Simulation summary

| formula | space group | case | observed | theory | remark | VBM depth below vacuum [eV] |
|---|---|---|---|---|---|---|
| ordered PtS₀.₅Se₁.₅ | No. 6 | two-dimensional (2D) nanosheet, 1 monolayer | - | rev-vdW-DF2 | doubtful | 5.85 |
| rutile GeO₂ | No. 136 | (001) surface plane, 7.2-Å-thick slab | - | LDA | - | 7.30 |
| VAsO₅ | No. 2 | two-dimensional (2D) nanosheet, 2-layer | - | PBE+D3(BJ) | - | 8.59 |
| Sc2InAl3N6 | P31m | (10-10) surface, 4.9 Å film | - | PBE | - | 4.33 |
| Pb₃S₂Se | No. 139 | (110) surface plane, 9.0-Å-thick slab | - | PBEsol | - | 4.42 |
| Mg₅CdO₆ | No. 12 | (100) surface plane, 9.2-Å-thick slab | - | r2SCAN | - | 4.59 |
| WMo₂S₆ | - | neutral Mo_W defect in a sheet, supercell of 36 atoms | - | HSE06@PBE | - | 6.07 |
| alpha-SnO | P4/nmm | sheet, 5 layers | SnO (P4/nmm): ionisation energy = 4.65 eV (film, p-type, measured in air, photoelectron spectroscopy in air) | PBEsol+D3(BJ) | - | 4.24 |
| SiGe₂N₄ | No. 11 | (010) surface plane, 7.6-Å-thick slab | - | MS2 | - | 6.03 |
| ScN | - | (001) film, about 11 Å thick, with In for the outermost Sc | - | LAK | - | 4.01 |
| γ-CuBr | F-43m | (110) surface, 7.9 Å film | - | PBEsol | - | 5.33 |
| Zn₃S₂Se | No. 156 | (11-20) surface plane, 7.7-Å-thick slab | - | PBE+D3(BJ) | - | 5.89 |